Simulation summary

formula & system & functional & remark & ionization energy (IE) of the surface toward which the polarization points [eV] & IP on the negative side of the polarization [eV] & E$_{vac}$ − E$_{CBM}$ at the positive polar face [eV] & χ (P⁻ surface) [eV] & theoretical E$_g$ (counting any surface states) [eV] \\
\hline
vacuum-separated HfO$_2$ (101) slab containing 12 cation planes and constructed from the non-centrosymmetric orthorhombic structure (space group Pca2_1) & uncapped clean surfaces, c-axis polar & r2SCAN+rVV10 & not checked against measurements; it may have no barrier to the lower form; only metastable; the k-mesh can miss a band edge & 2.66 & 6.76 & 1.88 & 5.99 & 0.77 \\